Computed values

compound & symmetry & functional & remark & result & experiment \\
\hline
orthorhombic vanadium monoxide & Pmmn & DFT (r2SCAN) & - & highest magnetic moment on any atom 2.05 Bohr magnetons; volume magnetization μ0M 0.00 T; energy by which FM order is favored over the best competing order -455.4 meV per magnetic atom & - \\
hexagonal AlPdTi & P6̄2m & DFT (r2SCAN) & - & highest magnetic moment on any atom 0.57 Bohr magnetons; volume magnetization μ0M 0.05 T; absolute value of the spin polarization at EF 38 %; energy by which FM order is favored over the best competing order -8.7 meV per magnetic atom & - \\
Li2EuBe2Ge2 & P63/mmc & r²SCAN+rVV10 & the magnetic order is undecided & highest magnetic moment on any atom 6.75 Bohr magnetons; volume magnetization μ0M 0.00 T; absolute value of the spin polarization at EF 0.0 %; energy by which FM order is favored over the best competing order -1 meV per magnetic atom & - \\
rhombohedral PtCo₃O₆ & R3 & DFT (r2SCAN) & - & highest magnetic moment on any atom 2.71 Bohr magnetons; volume magnetization μ0M 0.83 T; energy by which FM order is favored over the best competing order 57.5 meV per magnetic atom & - \\
rhombohedral Mn₂Na₃K₂I₉ & R3 & DFT (r2SCAN) & - & highest magnetic moment on any atom 4.43 Bohr magnetons; volume magnetization μ0M 0.00 T; energy by which FM order is favored over the best competing order 0.0 meV per magnetic atom & - \\
YCrCl6 & R3 & r²SCAN+rVV10 & - & highest magnetic moment on any atom 2.70 Bohr magnetons; volume magnetization μ0M 0.17 T; energy by which FM order is favored over the best competing order 0.0 meV per magnetic atom & - \\
KMoS2 & P2/c & DFT (r2SCAN) & - & highest magnetic moment on any atom 1.90 Bohr magnetons; volume magnetization μ0M 0.00 T & - \\
orthorhombic NiPrBaO₄ & Cmmm & DFT (r2SCAN) & 4f moments left out & highest magnetic moment on any atom 1.39 Bohr magnetons; volume magnetization μ0M 0.00 T; energy by which FM order is favored over the best competing order -59 meV per magnetic atom & - \\
orthorhombic vanadium monosulfide & Cmcm & DFT (r2SCAN) & - & highest magnetic moment on any atom 2.23 Bohr magnetons; volume magnetization μ0M 0.00 T; energy by which FM order is favored over the best competing order -344 meV per magnetic atom & - \\
rhombohedral VMnSe₂ & R3m & DFT (r2SCAN) & - & highest magnetic moment on any atom 4.09 Bohr magnetons; volume magnetization μ0M 0.00 T; energy by which FM order is favored over the best competing order -169 meV per magnetic atom & - \\
rhombohedral FeMnO₃ & R3̄ & r²SCAN+U & - & highest magnetic moment on any atom 3.85 Bohr magnetons; volume magnetization μ0M 0.23 T; absolute value of the spin polarization at EF 100 %; energy by which FM order is favored over the best competing order -202 meV per magnetic atom & - \\
tetragonal Mn₂CaAs₂ & I4/mmm & DFT (r2SCAN) & - & highest magnetic moment on any atom 3.81 Bohr magnetons; volume magnetization μ0M 0.00 T; energy by which FM order is favored over the best competing order -393 meV per magnetic atom & - \\
cubic MoPdBa₂O₆ & Fm3̄m & r²SCAN+U & - & highest magnetic moment on any atom 1.23 Bohr magnetons; volume magnetization μ0M 0.00 T; energy by which FM order is favored over the best competing order -115 meV per magnetic atom & - \\
MgFe4TiO8 & C2/m & r²SCAN+U & - & highest magnetic moment on any atom 3.76 Bohr magnetons; volume magnetization μ0M 0.15 T; energy by which FM order is favored over the best competing order -114 meV per magnetic atom & - \\
orthorhombic CrW₃B₂ & Fmm2 & DFT (r2SCAN) & - & highest magnetic moment on any atom 1.64 Bohr magnetons; volume magnetization μ0M 0.27 T; absolute value of the spin polarization at EF 43 %; energy by which FM order is favored over the best competing order 15 meV per magnetic atom & - \\
trigonal Mn₂Ca₂AsCl₅ & P3̄m1 & r²SCAN+U+rVV10 & - & highest magnetic moment on any atom 4.21 Bohr magnetons; volume magnetization μ0M 0.00 T & - \\
orthorhombic Ce₂Li₂Si₃ & Cmcm & DFT-PBE & - & highest magnetic moment on any atom 0.57 Bohr magnetons; volume magnetization μ0M 0.10 T; absolute value of the spin polarization at EF 67 %; energy by which FM order is favored over the best competing order 6 meV per magnetic atom & - \\
Y2NiOsO6 & P21/c & DFT (r2SCAN) & - & highest magnetic moment on any atom 1.55 Bohr magnetons; volume magnetization μ0M 0.00 T & - \\
tetragonal CoCaAsH & P4/nmm & DFT (r2SCAN) & - & highest magnetic moment on any atom 0.94 Bohr magnetons; volume magnetization μ0M 0.00 T; absolute value of the spin polarization at EF 0.0 %; energy by which FM order is favored over the best competing order -4 meV per magnetic atom & - \\
trigonal SnFe₂MnS₆ & P3̄m1 & DFT (r2SCAN) & - & highest magnetic moment on any atom 4.00 Bohr magnetons; volume magnetization μ0M 0.00 T; energy by which FM order is favored over the best competing order -352.4 meV per magnetic atom & - \\
rhombohedral lithium hexafluoroferrate & R3̄ & r²SCAN+rVV10 & - & highest magnetic moment on any atom 4.02 Bohr magnetons; volume magnetization μ0M 0.00 T; energy by which FM order is favored over the best competing order -1 meV per magnetic atom & - \\
Cr2S3 & C2/m & DFT (r2SCAN) & - & highest magnetic moment on any atom 2.80 Bohr magnetons; volume magnetization μ0M 0.00 T; energy by which FM order is favored over the best competing order -20.4 meV per magnetic atom & Cr2S3 (β, R-3): ordered moment 1.36 μB (for Cr, 4.2 K, Cr II site) \\
monoclinic PdCoK₂Cl₆ & P2₁/c & r²SCAN+U+rVV10 & - & highest magnetic moment on any atom 2.62 Bohr magnetons; volume magnetization μ0M 0.00 T; energy by which FM order is favored over the best competing order -44 meV per magnetic atom & - \\
trigonal Gd₂AsI₂ & P3̄m1 & r²SCAN+rVV10 & the magnetic order is undecided & highest magnetic moment on any atom 7.05 Bohr magnetons; volume magnetization μ0M 0.00 T; absolute value of the spin polarization at EF 0.0 %; energy by which FM order is favored over the best competing order -4 meV per magnetic atom & - \\